Q: What does DFT-PBEsol give for an ordered alloy with Fe substituting for 1 of 8 Ga atoms in GaN (P63mc) (hexagonal wurtzite, P3m1-symmetric Ga7FeN8 cell with no net charge, stretched along [0001], free of lateral and shear stress)?
A: The true stress at 15% elongation is 33.4 GPa, the true stress at 16.2% elongation is 32.6 GPa and the true stress at 17.5% elongation is 29.5 GPa.

Task: estimate the r2SCAN+rVV10 result for the etch step *AlH + *H → AlH2(g) (the Al is an adatom, and takes H from the terrace) on Al(111) with its terrace covered by 3.6 H per nm² (periodic surface cell, 1.10 nm² in area) (remark: not checked against measurements; the open-shell product is less sure).
Answer: overall barrier height with desorption, max(E_j − E_i) for state j after state i 2.47 eV

Q: What does DFT-r2SCAN give for the recoil ejection of SiF2 from the surface of bare p(2×2) buckled-dimer (100) surface of silicon modified by adding 10.2 fluorine atoms per square nanometer (outward momentum normal to the surface imparted to the entire SiF2 moiety, attached via 2 Si–Si bonds with its Si lying 1.49 Å beneath the topmost atom, 1.18 nm² simulation cell, 0 K) (remark: Bader's method divides the host's own bonds unreliably)?
A: The Bader partial charge on the recoil silicon atom before it is kicked is 1.54 e and the average Bader charge on the bonded Si neighbours prior to recoil is 0.00 e.

Q: What does r2SCAN + Landauer transport give for the interface between fcc Cu(111) and hcp Ru(0001) with 6.8 interfacial chlorine atoms per nm² (lower crystal first, 13:12 ratio of surface cells, max. strain 1.4%, 16° between close-packed directions of adjacent crystals) (remark: this method missed its lab check on sharp joins of pure metals; an idealized interface)?
A: The area-specific resistance is 2.70 fΩ m², the mean electron reflection probability for incidence from the lower Cu is 73.8 %, the mean reflection coefficient for electrons arriving from the top Ru layer is 83.2 % and the Landauer conductance per unit area is 0.2911 ×10¹⁵ S/m².

Q: What does r2SCAN + SOC give for WCoB (Pnma) (r²SCAN meta-GGA geometry, axes labelled c, a, b from longest to shortest)?
A: The ballistic conductance per unit area across the (111) plane is 0.207 ×10¹⁵ S/m².

Q: What does DFT-HSE06 give for an O vacancy with added H and OH near the interface of amorphous SiO2 on amorphous InGaZnO4 (model 2) (1.7 Å into the amorphous SiO2 from interface 1) (remark: one site in one model; includes a wider rearrangement of the stack; a lower structure may be missing; not checked against measurements)?
A: The binding energy (positive if bound) relative to a free H atom and a free OH radical (Fermi level at the VBM of amorphous InGaZnO4) is 3.46 eV and the binding energy (positive if bound) relative to a free H atom and a free OH radical (Fermi level at mid-gap of amorphous InGaZnO4) is 6.09 eV.

Task: estimate the r2SCAN+rVV10 result for chlorine-modified amorphous Al2O3 (bare starting surface, 2.7 substitutions/nm², each replacing one O with 2 Cl) (periodic surface cell, 1.11 nm² in area) (remark: a rebuilt layer, which a real surface needn't reach; from a provisional projection; one patch of a glass that a learned potential made).
Answer: mean ICOHP per Cl–Al bond, added Cl with 1 Al neighbours -7.33 eV and mean ICOBI per Cl–Al bond, added Cl with 1 Al neighbors 0.85

Task: estimate the HSE06 ΔSCF result for an O atom (bonded to 1 H at 0.96 Å and 1 Si at 1.64 Å with an angle of 112°; bonded to the added H; 2.0 Å into the amorphous SiO2 from the interface) at interstitial H (charge +1; 2.2 Å into the amorphous SiO2 from the interface) in a stack of monoclinic HfO2(001) slab supported on non-crystalline SiO2 (remark: atoms' shifts narrowly missed their lab check; one small model of the interface; includes a wider rearrangement of the stack; includes this model's interface dipole).
Answer: O 1s BE shift vs. the mean BE inside defect-free m-HfO2 2.13 eV

Q: What does HISS give for N substituting for the Si atom at a dangling-bond site (three Si back bonds) near the HfO2/Si(001) interface (0.7 Å into the silicon from its lower (001) interface with HfO2 (interface 2)) (remark: one site in one model; not checked against measurements)?
A: The passivation reaction energy (negative if exothermic) exchanging atoms with N2 molecules and Si (Fermi level at mid-gap of Si) is -0.60 eV.

Q: What does r2SCAN+rVV10 give for the reaction MoO2Cl2 → MoO2Cl* + Cl* at a full inhibitor layer of butanal (bound by butanal → C4H7O* + ½ H2; 3.8 per nm²), less one molecule per cell, on bare Ru(0001) slab (1.57 nm² of surface per supercell) (remark: not checked against measurements; the inhibitors move aside, over an unknown barrier)?
A: The reaction energy from the separated reactants to the adsorbed products is -2.90 eV.

Task: estimate the DFT (LDA) result for a parallel bilayer of MoS2 sliding from AbA BcB to AbA CaC stacking (at -1% biaxial strain, sites lettered from the bottom, anions in capitals) (remark: not checked against measurements).
Answer: monolayer (1L) 2D stiffness C11 157.6 N/m and monolayer (1L) 2D stiffness C12 35.3 N/m

Q: What does PBE0-D3(BJ)//ωB97X-D3(BJ) give for gaseous TaF5(NH3) (name: amminepentafluorotantalum) (remark: not checked against measurements)?
A: The first vertical ionization energy is 13.12 eV, the adiabatic ionisation potential (AIP) for forming the cation as weakly bound fragments is 10.53 eV, the adiabatic electron affinity E_ea is 0.29 eV and the anion VDE is 1.17 eV.

Task: estimate the DFT-r2SCAN result for an extra Cu atom in amorphous Ni50Ta50 (relaxed from the largest voids, mean over sites) (remark: this method missed its lab check; a learned potential made the glass; other atoms move most in some hops; single hops understate the barrier to diffusion).
Answer: lowest hopping barrier (single jump) 1.60 eV

Q: What does DFT-r2SCAN give for the 96 O atoms in amorphous InGaZnO4 (cooled at 270 K/ps) (defect-free, quenched sample 3) (remark: not checked against measurements; a learned potential made the glass)?
A: The initial-state ΔBE(O 1s), avg. of the 5 atoms bonded to 2 In + 2 Zn vs. avg. of all O is -0.11 eV, the initial-state ΔBE(O 1s), avg. of the 4 atoms bonded to 3 In + 1 Ga vs. avg. of all O is 0.35 eV, the initial-state ΔBE(O 1s), avg. of the 6 atoms bonded to 3 In + 1 Zn vs. avg. of all O is 0.09 eV, the initial-state ΔBE(O 1s), avg. of the 9 atoms bonded to 1 In + 2 Ga vs. avg. of all O is 0.19 eV, the average initial-state O 1s binding energy shift of the 11 atoms coordinated by 1 In, 1 Ga and 1 Zn relative to the overall O average is -0.12 eV and the average initial-state O 1s binding energy shift of the 5 atoms coordinated by 1 In, 1 Ga and 2 Zn relative to the overall O average is 0.26 eV.

Task: estimate the r2SCAN-D4//ωB97X-D3(BJ) result for the dissociative attachment of a free electron to GaH2Cl (gas phase, products GaH2⁻ and Cl) (remark: not checked against measurements).
Answer: 0 K thermochemical threshold energy 3.43 eV

Q: What does LAK ΔSCF on r2SCAN geometries give for an O atom (neighbours Ga at 1.90 Å (which has 5 O), In at 2.12 Å (5 O), In at 2.17 Å (5 O), In at 2.35 Å (5 O); 3.16 Å from the defect) at an O vacancy (charge +2; the missing O was bonded to 2 In and 2 Zn; nearest metals In at 2.0 Å, Zn at 2.4 Å, In at 2.7 Å, Zn at 2.8 Å and In at 3.4 Å) in In-Ga-Zn oxide (amorphous, 4:1:1 metal atomic ratio) (remark: not checked against measurements; a learned potential made the glass; includes a lasting rearrangement of the glass; without the cell's charged background, about 0.2 eV higher per unit of positive charge)?
A: The ΔE_B(O 1s) with respect to the pristine-film O average is 0.65 eV.

Q: What does r2SCAN+rVV10 give for sphalerite-type ZnO with Ti occupying 2.08% of the cation sublattice and compensating vacancies occupying 2.08% of it (0 GPa, Zn46TiO48 quasirandom supercell, single configuration) (remark: not checked against measurements)?
A: The E − E_wz is 19.4 meV per formula unit.

Task: estimate the r2SCAN-D4/SMD//B3LYP-D4 result for the reaction in water in which peracetic acid oxidizes the Si–Si bond of SiH2F–SiH3 (a molecular model of silicon) (multistep oxidation in 1 M etchant with 3 extra explicit solvent waters) (remark: this method missed its lab check; the change with temperature is unreliable).
Answer: log10 of the Eyring rate constant per bond (s⁻¹) at 80 °C and 1 M etchant 7.2

Task: estimate the r2SCAN+rVV10 result for Li/Ti co-substituted wurtzite AlN with cation-site fractions of 2.08% Li and 4.17% Ti (0 GPa, Al45Ti2LiN48 quasirandom supercell, single configuration).
Answer: average QTAIM atomic charge of Al 2.50 e, average QTAIM atomic charge of Ti 2.05 e, average QTAIM atomic charge of Li 0.87 e and average QTAIM atomic charge of N -2.45 e

Task: estimate the one-shot HSE06 on r2SCAN+rVV10 orbitals and geometries result for a Pca2_1 ZrO2 (101) slab in vacuum (3 cation layers) (polar axis along c, clean surfaces, labeled by the as-cut polarization) (remark: not checked against measurements).
Answer: E_rel of the parent crystal (reference: bulk monoclinic P21/c) 62.4 meV per cation

Task: estimate the CCSD(T)//ωB97X-D3(BJ) result for the gas-phase ion-pair formation e⁻ + ZnMe(nPr) → Zn(nPr)⁺ + CH3⁻ + e⁻ (remark: not checked against measurements).
Answer: 0 K thermochemical threshold energy 9.93 eV

Q: What does DFT-r2SCAN give for an In atom (bonded to 4 O and 1 H; to 5 O without the defect; 1.87 Å from the defect) at an O vacancy holding one H (charge +1; as H on metal; the missing O was bonded to 1 In, 1 Ga and 2 Zn; nearest metals Ga at 1.8 Å, Zn at 2.0 Å, In at 2.1 Å, Zn at 2.7 Å and Zn at 3.0 Å) in In-Ga-Zn oxide (amorphous, 5:1:6 metal atomic ratio) (remark: not checked against measurements; a learned potential made the glass; without the cell's charged background, about 0.2 eV higher per unit of positive charge; with the core hole its sign may differ)?
A: The initial-state chemical shift of the In 1s binding energy from its mean in the defect-free film is 0.14 eV and the In 1s binding energy shift without final-state effects, relative to the same atom in the absence of the defect is 0.49 eV.

Q: What does transition-state theory on optB88-vdW//r2SCAN+rVV10 give for the reaction NH2* + BuNH2 → C4H10N* + NH3 (BuNH2 = butylamine) on amorphous Si3N4 film surface with NH2 and NH site densities of 4.3 and 4.3 nm⁻², respectively (in-plane cell area 1.16 nm², pressure of the gas 10 Pa) (remark: r2SCAN+rVV10 missed its lab check on sticking probabilities; a higher saddle may lie on the way; its edge-sharing tetrahedra may be unusually reactive; one patch of a glass that a learned potential made; the slab has a lower form; with estimated vibrations)?
A: The decadic logarithm of the rate coefficient in s⁻¹ for reaction out of the adsorbed state at 250 °C is -3.0.

Q: What does CCSD(T) with measured sublimation enthalpies give for deposition of solid Mo from gaseous MoO2Br2 and HCOOH by MoO2Br2 + 3 HCOOH → Mo + 3 CO2 + 2 HBr + 2 H2O, with all other species gaseous?
A: The ΔH_r at 298 K is -0.91 eV.

Q: What does DFT-r2SCAN give for a regular O atom near the interface of amorphous HfO2 on amorphous In2O3 (2.0 Å into the amorphous HfO2 from interface 1, total charge +1, reaction: O-H → H on another O, sought towards the channel's middle) (remark: one path at one site in one model; only H's modes are counted; not checked against measurements)?
A: The ZPE correction to the forward barrier (H) is -0.140 eV, the forward-barrier shift from zero-point motion with deuterium is -0.099 eV, the zero-point energy correction to the reverse barrier for hydrogen is -0.125 eV, the ZPE(transition state) − ZPE(final state) for deuterium is -0.088 eV, the zero-point energy correction to the reaction energy, with hydrogen is -0.016 eV and the ΔE_ZPE (reaction, D) is -0.011 eV.

Task: estimate the DFT-r2SCAN result for the wurtzite polymorph of Al0.75Sc0.25N with As substituting for 4.17 of every 100 anions (0 GPa, Al36Sc12N46As2 quasirandom supercell, single configuration) (remark: the same calculation in r2SCAN+rVV10 missed its lab check).
Answer: electromechanical coupling factor kt² 10.9 %

Q: What does ωB97X-D3(BJ) give for gaseous Ta(NEt)Cl3 (name: trichloro(ethylimido)tantalum)?
A: The Ta–N distance is 1.737 Å, the tantalum–chlorine distance (centre to ligand) is 2.295 Å, the chlorine–tantalum–chlorine angle is 112 ° and the ∠Cl–Ta–N is 107 °.

Task: estimate the optB88-vdW//rev-vdW-DF2 result for CHCHCHCCHCHC/Rh(211) (remark: the same calculation in rev-vdW-DF2 missed its lab check).
Answer: ΔE_f [CH4(g)/H2(g) reference] 6.12 eV

Task: estimate the RPBE//rev-vdW-DF2 result for the bond-breaking step that turns adsorbed NH3 into adsorbed NH2 plus hydrogen adatom on Co/Si-terminated CoSi2(110) (remark: not checked against measurements).
Answer: energy change of the surface reaction, each species adsorbed on its own -0.08 eV

Q: What does BEEF-vdW on rescaled rev-vdW-DF2 geometries give for penetration of atomic oxygen into the silicon-terminated (111) surface of C54-phase TiSi2 (axes a < b < c, 1.5 O atoms/nm², from its most stable site up to 2.15 Å deep to that 2.15 to 4.3 Å deep) (remark: not checked against measurements; the clean surface is partly reconstructed)?
A: The overall barrier height excluding zero-point energy is 0.60 eV.

Q: What does ωB97M(2)//PBE0-D3(BJ) give for the gas-phase reaction Te(nPr)2 → TeH(nPr) + propene (remark: not checked against measurements)?
A: The ΔrH(298 K) is 90.9 kJ/mol.

Q: What does r2SCAN-D4/SMD//B3LYP-D4 give for the aqueous oxidation of the Si-Si bond of Si(OSiH3)2(SiH3)-SiH3 (a cluster model of silicon under its native oxide) by peracetic acid (multistep oxidation in 1 M etchant with 3 extra explicit solvent waters) (remark: this method missed its lab check)?
A: The Gibbs free energy of association of the separated reactants into the reactant complex at 25 °C is 28.8 kJ/mol, the ΔG(separated reactants → TS1) for Si-O formation with 3 H transfers at 25 °C is 59.6 kJ/mol, the Gibbs free energy of the intermediate (adduct) relative to the separated reactants at 25 °C is 64.2 kJ/mol, the Gibbs free energy of TS2 (Si–O bond formation, Si–Si and O–O bond cleavage) relative to the separated reactants at 25 °C is 48.4 kJ/mol and the G(product complex) − G(separated reactants) at 25 °C is -510.1 kJ/mol.